With HISS, we obtain for the (110) surface of Sc5RhPd4 (P4/mmm) (9.2 Å film) a calculated E_g of 0.00 eV.
Calculations on the GdHg(110) surface (Pm3̄m, #221) (t_film = 10.4 Å) with DFT (PBEsol) yield a calculated E_g of 0.00 eV.
With hybrid DFT (HSE06), we obtain for Ga₂Al₃As₃Sb₂ (Imm2, #44) a calculated E_g of 1.40 eV.
Calculations on a free-standing 2D crystal of TiCo₂Se₃ (P2₁/m, #11) (1-layer) with rVV10 yield a calculated E_g of 0.00 eV.